DFT results

Compound, Space group, System, Theory, Remark, Result
RuAl, Pm-3m, "step along [001] on the (110) surface, unreconstructed, one layer high, from the vicinal (430) surface with terraces 14.7 Å wide, lowest-energy edge termination in PBEsol at midway chemical potentials, whose least coordinated atom is Al with 8 neighbours, with 0.5 more Al atoms per period than the crystal and its terraces would have, for the Ru atom with 13 neighbours within 3.09 Å", PBEsol, -, outward displacement from the bulk position normal to the vicinal surface 0.08 Å; mean bond strain with respect to the bulk crystal 0.3 %; ε_d − E_F (occupied states only) -2.22 eV
CoSi2, -, "A step (close-packed, with a square microfacet) on the (111) surface, fluorite structure, unreconstructed, terrace ending in a whole Si-Co-Si layer, one layer high, from the vicinal (335) surface with terraces 11.9 Å wide, lowest-energy edge termination in PBEsol at midway chemical potentials, whose least coordinated atom is Si with 5 neighbours, with 1 more Si atom per period than the crystal and its terraces would have, for the Si atom with 8 neighbours within 2.76 Å", PBEsol, -, outward displacement from the bulk position normal to the vicinal surface 0.05 Å; mean bond strain with respect to the bulk crystal 0.2 %
MgF₂, "P4₂/mnm, #136", "(001) facet, rutile-type structure, 18.2 Å slab, relaxed in the 1×1 cell, cut between atomic planes 1.52 Å apart, with Mg and F outermost on both sides, for the F atom 1.61 Å below the outermost atom", r²SCAN, -, atomic displacement along the outward surface normal from the bulk-truncated position -0.06 Å; lateral atomic relaxation from the bulk-truncated position 0.03 Å; Bader effective charge Q -0.86 e; d_min(F-Mg) 1.897 Å
WSi₂, -, "[1-11]-oriented step edge on the (110) face, C11b structure, unreconstructed, one layer high, from the vicinal (3 2 -1) surface with terraces 9.8 Å wide, second lowest-energy edge termination in PBEsol at midway chemical potentials, whose least coordinated atom is Si with 5 neighbours, with 1 more Si atom per period than the crystal and its terraces would have, for the Si atom with 5 neighbours within 3.13 Å", PBEsol, -, outward displacement from the bulk position normal to the vicinal surface 0.13 Å; mean bond strain with respect to the bulk crystal 1.4 %
Cu, "Fm-3m, #225", "kink in the A-type step on the (111) surface, kinked (9 7 13) surface without reconstruction, kink separation 6.3 Å, terraces of width 8.5 Å, 7-coordinate copper atom counting bonds up to 3.03 Å", PBEsol, -, outward displacement from the bulk position normal to the vicinal surface -0.13 Å; mean bond strain with respect to the bulk crystal -2.1 %; ε_d − E_F (occupied states only) -2.42 eV
Ru, "P6₃/mmc, #194", "(10-10) facet, slab thickness 16.4 Å, relaxed 1×1 surface cell, interlayer spacing at the cut 1.56 Å, Ru at a depth of 0.68 Å from the outermost atom", r²SCAN, r2SCAN probably overstates the clean faces' magnetism, atomic displacement along the outward surface normal from the bulk-truncated position 0.00 Å; lateral atomic relaxation from the bulk-truncated position 0.00 Å; Bader effective charge Q -0.04 e; nearest-neighbor Ru-Ru distance 2.613 Å; magnetic moment on the atom 0.00 μ_B
NiAl, Pm-3m, "step along [1-10] on the (110) surface, unreconstructed, one layer high, from the vicinal (3 3 -1) surface with terraces 8.6 Å wide, lowest-energy edge termination in PBEsol at midway chemical potentials, whose least coordinated atom is Al with 7 neighbours, with 0.5 more Al atoms per period than the crystal and its terraces would have, for the Al atom with 7 neighbours within 2.98 Å", PBEsol, -, outward displacement from the bulk position normal to the vicinal surface -0.11 Å; mean bond strain with respect to the bulk crystal -1.5 %
MoSi₂, -, "[1-10]-oriented step edge on the (110) face, C11b structure, unreconstructed, one layer high, from the vicinal (1 1 -1) surface with terraces 7.8 Å wide, lowest-energy edge termination in PBEsol at midway chemical potentials, whose least coordinated atom is Si with 5 neighbours, with 1 more Si atom per period than the crystal and its terraces would have, for the Mo atom with 9 neighbours within 3.13 Å", PBEsol, -, outward displacement from the bulk position normal to the vicinal surface -0.05 Å; mean bond strain with respect to the bulk crystal -1.0 %; ε_d − E_F (occupied states only) -2.60 eV
Mo, "Im-3m, #229", "step running along [0-11] that results from misorientation towards (100) on the (211) surface, unreconstructed monolayer-high step modeled by a (411) vicinal slab with 4.5 Å terraces, at the Mo site having 7 neighbors within a radius of 3.25 Å", PBEsol, -, outward displacement from the bulk position normal to the vicinal surface -0.20 Å; mean bond strain with respect to the bulk crystal -3.3 %; ε_d − E_F (occupied states only) -2.07 eV
NiSi₂, -, "A-type step on the (111) surface, fluorite structure, unreconstructed, full Si-Ni-Si trilayer termination, single-layer step on vicinal (335), terrace width 12.1 Å, second most stable edge in PBEsol at midpoint chemical potentials, lowest-coordinated edge atom 5-fold Si, 1 excess Si per period relative to bulk and terraces, for the 5-fold coordinated Si atom (2.80 Å cutoff)", PBEsol, -, outward displacement from the bulk position normal to the vicinal surface -0.28 Å; mean bond strain with respect to the bulk crystal -2.9 %
TiN, "Fm-3m, #225", "(111) facet, N termination, outermost surface N site, 17.1 Å slab with Ti-terminated back face, cleaved at a 1.22 Å interplanar gap, geometry optimized with 1×1 periodicity", r²SCAN, r2SCAN probably overstates the clean faces' magnetism, atomic displacement along the outward surface normal from the bulk-truncated position -0.23 Å; lateral atomic relaxation from the bulk-truncated position 0.00 Å; Bader effective charge Q -1.34 e; d_min(N-Ti) 1.887 Å; magnetic moment on the atom 0.00 μ_B